formula  system  theory  remark  segregation energy vs. lowest-energy bulk site in Mo (E_seg < 0: bound) [eV]
interstitial carbon at an asymmetric grain boundary in bcc molybdenum (Σ23, 40.5°, (5 -14 3)∥(-5 -13 6))  MLIP stability rank 1/82 (rank 1 most stable), solute coverage 0.66 atoms/nm²  RPBE  not checked against measurements  -2.38